First-principles data

ωB97X-D3(BJ) predicts that gaseous Ca(O2CH)2⁺ (doublet, rearranged, cation of: bis(formato)calcium) has a shortest Ca-O distance of 2.200 Å.